Task: estimate the RPBE//rev-vdW-DF2 result for COOH on Ru(10-15) with 1.2 dmpd nm⁻² preadsorbed (1.69 nm² cell, dmpd: 2,4-dimethylpentadienyl) (remark: the same calculation in rev-vdW-DF2 missed its lab check on clean surfaces; the clean surface's cell may differ in width).
Answer: adsorption energy relative to that on the clean surface (positive = destabilized) 0.18 eV

Task: estimate the rev-vdW-DF2 result for (CH3)2NNH2/Ir(111) (methylcyclopentadienyl precoverage 1.9 nm⁻²) (simulation cell of 1.61 nm² in the surface plane) (remark: this method missed its lab check on clean surfaces; the clean surface's cell may differ in width).
Answer: adsorption energy relative to that on the clean surface (positive = destabilized) 0.51 eV